DFT results

beta-Si3N4 (P63/m), interstitial Al, charge +3, no free-carrier scattering, 1e20 defects/cm³, averaged over directions
functional: PBEsol (partly with r2SCAN force constants) + T-matrix and Boltzmann transport
remark: the same calculation in r2SCAN missed its lab check on dopants that give free carriers; the defect's scattering is probably a little low; this method makes the pure crystal's conductivity far too high
1/κ$_{defective}$ − 1/κ$_{pristine}$ at 300 K: 4.5 m K/kW

isolated system of one neutral calcium atom and one neutral zinc atom, putative electronic ground state
functional: scalar-relativistic r2SCAN
energy of the next electron configuration found above the lowest at 1.6 Å separation: 0.47 eV
energy of the next electron configuration found above the lowest at 1.8 Å separation: 0.10 eV
energy of the next electron configuration found above the lowest at 2 Å separation: 0.26 eV
energy of the next electron configuration found above the lowest at 2.2 Å separation: 0.57 eV
energy of the next electron configuration found above the lowest at 2.4 Å separation: 0.23 eV
energy of the next electron configuration found above the lowest at 2.6 Å separation: 0.06 eV

gas-phase reaction WF4(OH)2 → WF3(OH)2 + F
functional: CCSD(T)//PBE0-D3(BJ)
bond dissociation enthalpy at 298 K: 453.0 kJ mol⁻¹

Hf-site Si in an o-phase Hf$_{0.5}$Zr$_{0.5}$O$_{2}$ capacitor with W(001) top and bottom electrodes, site 1.0 Å from the electrode's outer plane (interface 1), 6 O neighbours, 7.5×10¹³ /cm²
functional: hybrid DFT (HSE06)
remark: one site in one model; the defect moves or rebonds away from this site; includes a wider rearrangement of the stack; only its sign was checked against measurements
change in electron barrier height, ΔΦ$_{B}$,n (positive = higher EWF): 0.17 eV